First-principles data

## tetragonal Mg2NbPd3 (P4/mmm), +2% (100) biaxial strain, out-of-plane dimension fixed
r²SCAN results
theoretical E_gap: 0.00 eV

## rhombohedral CaRhZn2 (R3m)
PET-MAD-S 1.6 (machine-learned potential) results
ΔH_f: -0.43 eV per atom

## trigonal Lu5YO9 (P3m1)
r2SCAN+rVV10 results
hole effective mass (harmonic mean over directions): 1.058 m_0

## BaAg2GeSSe3 (P1), -2% uniaxial strain along [100]
evGW0@r2SCAN results
theoretical E_gap: 1.35 eV

## monoclinic ZrSn3Se8 (P2/m)
DFT-LDA results
near-Fermi-level density of states (DOS, window half-width ≈ 0.4 eV): 0.317 states/eV per atom

## monoclinic Hf3Zn2CdGa6 (C2/m)
r2SCAN+D3(BJ)-ATM results
near-Fermi-level density of states (DOS, window half-width ≈ 0.4 eV): 0.264 states/eV per atom
energy relative to the composition-weighted average of HfZnGa2 and HfCdGa2 in their P4/mmm forms: 10.29 meV per atom

## tetragonal WCu (P4/mmm), cell parameters taken from WIr
GGA-PBEsol results
near-Fermi-level density of states (DOS, window half-width ≈ 0.2 eV): 0.793 states/eV per atom
⟨v_F⟩: 4.516 10⁵ m/s
unscreened plasma energy averaged over polarisation directions: 6.320 eV
free-carrier plasma energy in the ab plane: 6.962 eV
unscreened plasma frequency along c: 4.783 eV
product of resistivity and electron mean free path, averaged over directions: 7.565 10⁻¹⁶ Ω m²

## monoclinic GaSbO4 (P2/c)
r²SCAN results
remark: doubtful
hole effective mass (harmonic mean over directions): 4.825 m_0